Simulation summary

Crystal, Symmetry, Theory, Result
PbVF5, I4/m, r2SCAN+U, volume 14 Å3/atom
Mg3Zr2TaN6, "C2/m, monoclinic", r2SCAN meta-GGA, N(EF) including spin-orbit coupling 0.17 per eV per atom; binding energy per atom relative to free atoms (SOC included) 5.86 eV per atom
V2Co9Zn, "P4/mmm, tetragonal", r2SCAN meta-GGA, Drude plasma energy ħΩ_p 3.71 eV; RMS Fermi velocity 2.73 ×10⁵ m/s; figure of merit ρ0λ 10.9 ×10⁻¹⁶ Ω m²; min. plasma freq. 2.77 eV; largest principal plasma frequency 4.10 eV; ρ × λ (best axis) 8.68 ×10⁻¹⁶ Ω m²
Li2LaGdF8, "I-4, tetragonal", r2SCAN meta-GGA, "Gd 4f orbital occupancy per atom 7.0; gadolinium 4f band centre (filled states only, valence band top at zero) -0.48 eV; F 2p orbital occupancy per atom 5.6; fluorine 2p band centre (filled states only, valence band top at zero) -1.33 eV"
YbPdGa, Pnma, r2SCAN meta-GGA, absorptive part of the interband relative permittivity at 3 eV 8.7; absorptive part of the interband relative permittivity at 5 eV 5.0
CaYPtSi3, Imm2, r2SCAN meta-GGA, average interband dielectric loss factor ε″ over the 800–2500 nm band 20
Ca2IrAl3, "R-3m, rhombohedral", r2SCAN meta-GGA, N(EF) 0.45 per eV per atom
Ba2Au3Ga, "Pmm2, orthorhombic", r2SCAN meta-GGA, ε′(633 nm) -5.2; imaginary permittivity ε″ at 633 nm 9.3
Li4Ba, P63/mmc, r2SCAN meta-GGA, volume-normalised absorption cross-section of a small spherical particle in water over 400–700 nm 94 μm²/μm³; volume-normalised absorption cross-section of a small spherical particle in water over 700–1350 nm 4.5 μm²/μm³
Cu4CdZnSn2S8, P-42m, HSE06 hybrid DFT, theoretical energy gap 1.1 eV
ScNiRh4Ga2, "P4/mmm, tetragonal", r2SCAN meta-GGA, largest sphere-integrated spin magnetic moment 1.10 μB
Sc3Ni2Au, "P4/mmm, tetragonal", r2SCAN meta-GGA, volume 17 Å3/atom